DFT results

A neutral nitrogen vacancy (VN) in Mg₃AuN [Pm3̄m, No. 221] (40-atom supercell, elemental reference states) was studied in DFT-PBEsol (remark: doubtful), where its defect formation energy equals 1.4 eV. Within DFT (r2SCAN), a neutral Si-on-Au antisite in AuCu4Si [C2/m] (24-atom cell) is found to have a density of states N(E) averaged over approximately EF ± 0.4 eV of 0.298 states/eV per atom. Within MACE-MPA-0 (machine-learned potential), Cr₃Rh₇ [C2/m, No. 12] (remark: not the ground state) is found to have a bulk modulus B of 231 GPa. Within DFT (r2SCAN), Sn₂SiSeS₃ [Cm, No. 8] is found to have a formation energy from the elements of -0.5 eV/atom. Within DFT (r2SCAN), a neutral titanium vacancy (VTi) in TiMoN [P4/nmm, No. 129] (24-atom supercell, elemental reference states) is found to have a defect formation energy of 4.2 eV. A (100) film of Fe2Pt2Ni5 (about 12 Å thick (on the ordered crystal's own axes)) was studied in DFT (LDA), where its density of states N(E) averaged over approximately EF ± 0.2 eV equals 1.188 states/eV per atom, its degree of spin polarisation around EF equals -68.74 % and its max. atomic spin moment ms equals 2.694 Bohr magnetons. Within HISS, the (010) surface plane of RhCu₅Al₆ [Cmmm, No. 65] (6.3 Å thick layer) (remark: doubtful) is found to have a work function Φ of 4.7 eV. The (112̄0) surface plane of LiBeAs [P6₃mc, No. 186] (7.7 Å thick layer) was studied in PBEsol+D3(BJ) (remark: doubtful: it includes the strain energy of another functional's geometry), where its γ_surf equals 1.5 J/m^2. Platinum incorporated on the nickel sublattice (PtNi) (12-fold site) in CeNi₉Si₂ [I4₁/amd, No. 141] (site fraction 1/18) was studied in SevenNet-l3i5 (machine-learned potential), where its substitution energy E_sub equals -0.5 eV. Within DFT-PBEsol, the (112̄0) surface plane of RhAl₃S₆ [R3̄, No. 148] (9.0 Å thick layer) is found to have an electron affinity χ of 5.7 eV. The (001) surface plane of Sc₃Ag₂Ga₄ [C2/m, No. 12] (21.8 Å thick layer) was studied in BEEF-vdW (remark: doubtful: it includes the strain energy of another functional's geometry), where its γ_surf equals 1.0 J/m^2. The (100) surface of Ir3RhIn4 [I4/mmm] (9.1 Å film) was studied in DFT (r2SCAN), where its work function Φ equals 4.8 eV. Within DFT (r2SCAN), Ta₃NbV₂C₃ [Cm, No. 8] is found to have a density of states N(E) averaged over approximately EF ± 0.4 eV of 0.382 states/eV per atom. Within HISS, a sheet of AsSBr [P2₁/m, No. 11] (2-layer slab) is found to have an IP of 7.0 eV. A neutral indium antisite on the gallium site (InGa) (site 2 of 2) in InGa₃As₂Sb₂ [Cmm2, No. 35] (32-atom supercell, elemental reference states) was studied in DFT (r2SCAN), where its defect formation energy equals 0.1 eV. ZrCu6Ga6 [Immm] was studied in MACE-MPA-0 (machine-learned potential), where its isotropic shear modulus μ (Hill approximation) equals 52.69 GPa, its Young's modulus (Voigt–Reuss–Hill average) equals 135.9 GPa and its VRH Poisson's ratio equals 0.290. A neutral tantalum antisite on the zirconium site (TaZr) in Zr₄TaN₄ [I4/m, No. 87] (36-atom supercell, elemental reference states) was studied in DFT (r2SCAN), where its defect formation energy equals 1.5 eV. Within DFT (LDA), tantalum incorporated on the niobium sublattice (TaNb) (site 2 of 2) in Nb₂Mo₂S₃Se₅ [P3m1, No. 156] (site fraction 1/6) (remark: doubtful: it includes the strain energy of another functional's geometry) is found to have a substitution energy E_sub of 0.1 eV. In experiments on undoped ZrSiO4 (body-centred tetragonal, I41/amd), the band gap is 6.5 eV (approximate). Indium incorporated on the silicon sublattice (InSi) in reidite (zirconium silicate) [I4₁/a, No. 88] (site fraction 1/10) was studied in hybrid DFT (HSE06), where its theoretical width of the largest electronic gap close to EF equals 5.590 eV, its theoretical gap between the highest occupied and lowest unoccupied levels equals 0.058 eV, its net spin magnetic moment per cell equals 1 Bohr magnetons and its max. atomic spin moment ms equals 0.123 Bohr magnetons. Experimentally, Te (amorphous) has a work function of 4.95 eV. Within r²SCAN+D3(BJ)+SOC, the (311) surface plane of Te (tellurium) [Pm3̄m, No. 221] (10.5 Å thick layer) is found to have a work function Φ of 4.8 eV. Gallium incorporated on the germanium sublattice (GaGe) in Pd₂Ge [I4/mmm, No. 139] (site fraction 1/8) was studied in DFT (r2SCAN), where its substitution energy E_sub equals -0.3 eV. Within DFT (r2SCAN), scandium incorporated on the barium sublattice (ScBa) (12-fold site) in Ba₃SrNb₂O₉ [P3̄m1, No. 164] (site fraction 1/9) (remark: doubtful: the cell's symmetry or starting geometry may have kept it from a lower structure) is found to have a substitution energy E_sub of 2.6 eV. Within TM, the (001) surface plane of cubic zinc peroxide (7.3 Å thick layer) (remark: doubtful: it includes the strain energy of another functional's geometry) is found to have a γ_surf of 0.9 J/m^2. Within hybrid DFT (HSE06), a neutral scandium vacancy (VSc) in Sc₂GeTe [R3̄m, No. 166] (28-atom supercell, elemental reference states) (remark: doubtful: it includes the strain energy of another functional's geometry) is found to have a defect formation energy of 4.5 eV.